Computed values

HSE06 on r²SCAN geometries gives a Ga atom (bonded to 4 O; to 5 O without the defect; 2.40 Å from the defect) at an O vacancy holding one H (charge -1; as H on metal; the missing O was bonded to 2 Ga and 1 Zn; nearest metals Ga at 1.8 Å, Zn at 2.0 Å, Ga at 2.4 Å, Zn at 2.5 Å and Zn at 3.1 Å) in amorphous oxide with a metal composition of In:Ga:Zn = 1:3:6 (remark: such values missed their lab check; a learned potential made the glass; it may ionize in a larger cell; metals trap two of the electrons, and in HSE06 such forms are almost never as stable as charge +1) a ⁷¹Ga QCC (C_Q) of 25.7 MHz.
r²SCAN gives a Ga atom (bonded to 4 O at 1.85 to 1.94 Å) in amorphous In-Ga-Zn oxide (In:Ga:Zn = 1:1:2) (defect-free, quenched sample 1) (remark: such values missed their lab check; a learned potential made the glass) a ⁷¹Ga QCC (C_Q) of 15.1 MHz and an electric-field-gradient (EFG) asymmetry η of 0.34.
LAK on r²SCAN geometries predicts that a Ga atom (bonded to 5 O; 3.59 Å from the defect) at interstitial H (charge -1; as H on metal; nearest metals Ga at 1.7 Å, In at 2.3 Å, Ga at 2.5 Å, Ga at 2.6 Å and Zn at 3.1 Å) in amorphous InGaZnO4 (cooled at 270 K/ps) (remark: such values missed their lab check; a learned potential made the glass; usually not the lowest form at this charge) has a ⁷¹Ga QCC (C_Q) of 15.5 MHz.
LAK on r²SCAN geometries gives a Ga atom (with a share of the trapped electrons; neighbours O at 1.97, 1.99, 1.99, 2.11 and 2.24 Å; nearest metal Ga at 2.67 Å; 1.61 Å from the defect) at an O vacancy (charge 0; the missing O was bonded to 3 Ga; nearest metals Ga at 1.5 Å, Ga at 1.6 Å, Ga at 2.2 Å, Ga at 3.4 Å and Ga at 3.5 Å) in amorphous Ga2O3 (remark: such values missed their lab check; a learned potential made the glass; the sign means little, as η is near 1) a ⁷¹Ga QCC (C_Q) of -13.0 MHz and an electric-field-gradient (EFG) asymmetry η of 0.82.
r²SCAN predicts that a Ga atom (bonded to 5 O; 3.98 Å from the defect) at interstitial H (charge +1; as a hydroxyl; nearest metals Ga at 2.5 Å, In at 2.7 Å, Ga at 2.8 Å, In at 3.1 Å and Ga at 3.2 Å) in amorphous oxide with a metal composition of In:Ga:Zn = 1:4:1 (remark: such values missed their lab check; a learned potential made the glass) has a ⁷¹Ga QCC (C_Q) of -19.2 MHz and an electric-field-gradient (EFG) asymmetry η of 0.47.
HSE06 on r²SCAN geometries predicts that a Ga atom (bonded to 4 O; 3.19 Å from the defect) at interstitial H (charge -1; as H on metal; nearest metals In at 1.8 Å, Ga at 2.2 Å, Ga at 2.7 Å, Zn at 3.1 Å and In at 3.1 Å) in amorphous oxide with a metal composition of In:Ga:Zn = 1:2:1 (remark: such values missed their lab check; a learned potential made the glass; usually not the lowest form at this charge) has a ⁷¹Ga QCC (C_Q) of -18.9 MHz.
r²SCAN gives a Ga atom (bonded to 4 O at 1.82 to 1.86 Å) (the 3rd highest in coupling of 3 such) in amorphous gallium zinc oxide with an atomic Ga:Zn ratio of 5:1 (defect-free, quenched sample 1) (remark: such values missed their lab check; a learned potential made the glass) a ⁷¹Ga QCC (C_Q) of -8.0 MHz and an electric-field-gradient (EFG) asymmetry η of 0.70.
r²SCAN predicts that a Ga atom (bonded to 4 O at 1.82 to 1.87 Å) in amorphous oxide with a metal composition of In:Ga:Zn = 2:2:1 (defect-free, quenched sample 2) (remark: such values missed their lab check; a learned potential made the glass) has a ⁷¹Ga QCC (C_Q) of -15.0 MHz and an electric-field-gradient (EFG) asymmetry η of 0.76.
HSE06 on r²SCAN geometries predicts that a Ga atom (bonded to 5 O; 3.48 Å from the defect) at an O vacancy holding one H (charge +1; as H on metal; the missing O was bonded to 3 Ga; nearest metals Ga at 1.7 Å, Ga at 2.0 Å, Ga at 2.7 Å, Zn at 3.2 Å and Zn at 3.2 Å) in amorphous gallium zinc oxide with an atomic Ga:Zn ratio of 1:1 (remark: such values missed their lab check; a learned potential made the glass) has a ⁷¹Ga QCC (C_Q) of 22.8 MHz.
LAK on r²SCAN geometries gives a Ga atom (neighbours O at 1.80, 1.82 and 1.85 Å; H at 1.67 Å; nearest metal Ga at 2.83 Å; 1.67 Å from the defect) at an O vacancy holding one H (charge +1; as H on metal; the missing O was bonded to 2 Ga and 1 Zn; nearest metals Ga at 2.0 Å, Ga at 2.0 Å, Zn at 2.9 Å, Ga at 3.2 Å and Ga at 3.3 Å) in amorphous oxide with a metal composition of In:Ga:Zn = 1:3:2 (remark: such values missed their lab check; a learned potential made the glass) a ⁷¹Ga QCC (C_Q) of 15.1 MHz and an electric-field-gradient (EFG) asymmetry η of 0.86.
LAK on r²SCAN geometries predicts that a Ga atom (with a share of the trapped electrons; neighbours O at 1.87, 2.00, 2.04 and 2.08 Å; nearest metal In at 2.64 Å; 1.99 Å from the defect) at an O vacancy (charge 0; the missing O was bonded to 1 In and 2 Ga; nearest metals Ga at 2.0 Å, In at 2.0 Å, Ga at 2.7 Å, Ga at 3.2 Å and In at 3.5 Å) in amorphous indium gallium oxide with an atomic In:Ga ratio of 3:1 (remark: such values missed their lab check; a learned potential made the glass) has a ⁷¹Ga QCC (C_Q) of -11.5 MHz and an electric-field-gradient (EFG) asymmetry η of 0.11.
HSE06 on r²SCAN geometries gives a Ga atom (bonded to 5 O; 3.26 Å from the defect) at interstitial H (charge +1; as a hydroxyl; nearest metals Zn at 2.4 Å, Ga at 2.5 Å, In at 2.6 Å, In at 2.9 Å and Ga at 3.0 Å) in amorphous oxide with a metal composition of In:Ga:Zn = 3:2:1 (remark: such values missed their lab check; a learned potential made the glass) a ⁷¹Ga QCC (C_Q) of -8.8 MHz.